DFT results

Mg2Co3As (R-3m) by DFT (r2SCAN) => volume per atom 13.4 Å^3/atom
Cs4H4TeS3 (Cm) by DFT (r2SCAN) (remark: doubtful) => hole eff. mass (directional harmonic avg.) 1.695 m_0